{"compound": "cubic AlSb", "space_group": "F-43m, cubic", "system": "Cu_i", "method": "HSE06 hybrid DFT", "remark": "the guest may have taken a host atom's site", "distance from the Cu atom to its nearest neighbour, Al (charge -1) [Å]": 2.40}